DFT results

formula	symmetry	system	method	result
Zr6GeAs3P2	C2/m, monoclinic	-	r2SCAN meta-GGA	ρλ product along the least favorable axis 32.9 ×10⁻¹⁶ Ω m²
Pt2Sc2O7	Fd-3m, cubic	-	r2SCAN + spin-orbit coupling	spin splitting ΔE_VB 0.00 meV; VB spin-splitting coefficient α 0.00 eV Å; conduction band spin-splitting energy 0.00 meV; linear spin-splitting coefficient of the conduction band 0.00 eV Å
Ni2AlSi	P4/mmm	-	r2SCAN meta-GGA	nickel 3d occupation number per atom 8.9; occupied Ni 3d band center relative to the Fermi level -2.86 eV; aluminum 3p occupation number per atom 2.5; occupied Al 3p band center relative to the Fermi level -4.84 eV; silicon 3p occupation number per atom 3.0; occupied Si 3p band center relative to the Fermi level -5.82 eV
CaMgGe	Pnma, orthorhombic	-	r2SCAN meta-GGA	abs(C_Q) for Mg 2.42 MHz; highest zero-field quadrupole resonance frequency of the Mg nuclei 0.714 MHz; V_zz at the Ge nucleus 5.13 ×10²¹ V/m²; asymmetry parameter of the electric field gradient at Ge 0.16; abs(C_Q) for Ge 24.3 MHz; highest zero-field quadrupole resonance frequency of the Ge nuclei 4.04 MHz
Ti2PdPtCu2In2	P-4m2, tetragonal	-	r2SCAN meta-GGA	titanium 3d occupation number per atom 2.9; occupied Ti 3d band center relative to the Fermi level -1.95 eV; palladium 4d occupation number per atom 9.3; occupied Pd 4d band center relative to the Fermi level -3.71 eV; platinum 5d occupation number per atom 8.9; occupied Pt 5d band center relative to the Fermi level -3.92 eV
LaZnAsSe	R-3m, rhombohedral	-	r2SCAN+rVV10	valence-band separation E_v1 − E_v2 0.00 eV
Mg8InBi6	R-3, rhombohedral	-	r2SCAN+rVV10	density of states at the Fermi level 0.28 per eV per atom
La6Mg2CoN	I4/m, tetragonal	-	r2SCAN meta-GGA	average Bader volume of La 30.4 Å^3; average Bader volume of Mg 39.2 Å^3; average Bader volume of Co 25.0 Å^3; average Bader volume of N 15.3 Å^3
Fe2(TeO3)3 (iron(III) tellurite)	Pnma, orthorhombic	-	r2SCAN+U	effective mass of holes in the b direction 2.4 m_0; c-axis hole effective mass 2.8 m_0; hole effective mass along the a axis 4.9 m_0
SrNpAs2	R-3m, rhombohedral	-	r2SCAN+rVV10	V_zz at the Sr nucleus -2.24 ×10²¹ V/m²; asymmetry parameter of the electric field gradient at Sr 0.00; abs(C_Q) for Sr 16.5 MHz; highest zero-field quadrupole resonance frequency of the Sr nuclei 2.76 MHz; V_zz at the As nucleus -1.94 ×10²¹ V/m²; asymmetry parameter of the electric field gradient at As 0.00
LaAgSn	Pnma, orthorhombic	-	r2SCAN meta-GGA	density of states at the Fermi level 0.27 per eV per atom
Mn2Pd8Zn	C2/m	-	r2SCAN meta-GGA	mean atoms-in-molecules (AIM) charge on Mn 0.91 e; mean atoms-in-molecules (AIM) charge on Pd -0.30 e; mean atoms-in-molecules (AIM) charge on Zn 0.55 e
SrRh2Si	P63/mmc, hexagonal	-	r2SCAN meta-GGA	volume 18 Å3/atom
AgScF5	Immm, orthorhombic	-	HSE06 hybrid DFT	calculated minimum direct band gap 2.93 eV
HfCo5P2	Immm, orthorhombic	-	r2SCAN meta-GGA	mean atoms-in-molecules (AIM) charge on Hf 1.83 e; mean atoms-in-molecules (AIM) charge on Co -0.09 e; mean atoms-in-molecules (AIM) charge on P -0.68 e
VMo2Cr	P4/mmm, tetragonal	-	r2SCAN meta-GGA	average Bader volume of V 10.3 Å^3; average Bader volume of Mo 16.8 Å^3; average Bader volume of Cr 11.8 Å^3
RbSrSbS4	P21/m, monoclinic	-	r2SCAN+rVV10	V_zz at the Rb nucleus 1.91 ×10²¹ V/m²; asymmetry parameter of the electric field gradient at Rb 0.25; abs(C_Q) for Rb 6.17 MHz; highest zero-field quadrupole resonance frequency of the Rb nuclei 3.12 MHz; V_zz at the Sr nucleus 3.59 ×10²¹ V/m²; asymmetry parameter of the electric field gradient at Sr 0.89
PtHg	P4/mmm, tetragonal	-	r2SCAN meta-GGA	reflectance at 450 nm 48 %; reflectance at 550 nm 50 %; reflectance at 633 nm 56 %; reflectance at 650 nm 56 %
PtBr4 (platinum(IV) bromide)	P2/c, monoclinic	-	r2SCAN+rVV10	electron effective mass for density of states calculations 2.8 m_0; effective density of states in the conduction band at 300 K 1.2e+20 cm⁻³; splitting between the lowest and second-lowest conduction bands 0.12 eV; effective mass of holes 1.6 m_0; valence band DOS mass 1.6 m_0; N_v at 300 K 5.1e+19 cm⁻³
Ca3AuAl3Sn2	P-62m	-	r2SCAN meta-GGA	calculated VBM–CBM gap 0.0 eV
Ca6In2ON	Fm-3m, cubic	-	r2SCAN meta-GGA	N_3d(E_F) of Ca in states/(eV·Ca atom) 0.44; N_5s(E_F) of In in states/(eV·In atom) 0.017; N_5p(E_F) of In in states/(eV·In atom) 1.52; N_2p(E_F) of O in states/(eV·O atom) 0.032; N_2p(E_F) of N in states/(eV·N atom) 0.083
NaSr2DyF8	I-4m2, tetragonal	-	r2SCAN meta-GGA	volume 15 Å3/atom
PdIn8Sn2	C2/m, monoclinic	-	HSE06 hybrid DFT	calculated VBM–CBM gap 0.0 eV
FeRuSi2	P4/mmm	-	r2SCAN meta-GGA	reflectance at 450 nm 44 %; reflectance at 550 nm 44 %; reflectance at 633 nm 42 %; reflectance at 650 nm 41 %
Y5In4Al	P4/mmm, tetragonal	-	r2SCAN meta-GGA	aluminum 3p occupation number per atom 2.2; occupied Al 3p band center relative to the Fermi level -2.30 eV
CsSn2VF8	P-1, triclinic	Sn-119 Moessbauer spectrometry	r2SCAN meta-GGA	tin isomer shift referenced to SnO2 or CaSnO3 3.47 mm/s; ΔE_Q(Sn) 2.05 mm/s; V_zz at the Sn nucleus -24.1 ×10²¹ V/m²; asymmetry parameter of the electric field gradient at Sn 0.38
In3Se	Imm2, orthorhombic	-	r2SCAN+rVV10	density of states at the Fermi level 0.31 per eV per atom
Co7Sb2O12	C2, monoclinic	-	r2SCAN+U	calculated VBM–CBM gap 1.2 eV
Sn2AsP	Amm2, orthorhombic	-	HSE06 hybrid DFT	calculated E_g^SOC 0.00 eV
La2FeSn4	Amm2, orthorhombic	Sn-119 Moessbauer spectrometry	r2SCAN meta-GGA	average isomer shift relative to CaSnO3 or SnO2 2.05 mm/s
Ti8Co2PdSb4	I-42m, tetragonal	-	r2SCAN meta-GGA	V_zz at the Ti nucleus 2.18 ×10²¹ V/m²; asymmetry parameter of the electric field gradient at Ti 0.92; abs(C_Q) for Ti 13.0 MHz; highest zero-field quadrupole resonance frequency of the Ti nuclei 2.54 MHz; V_zz at the Co nucleus 1.36 ×10²¹ V/m²; asymmetry parameter of the electric field gradient at Co 0.43
BaCo2Al9	P6/mmm	-	r2SCAN meta-GGA	imaginary dielectric function ε_2 (interband only) at 3 eV 20; imaginary dielectric function ε_2 (interband only) at 5 eV 7.3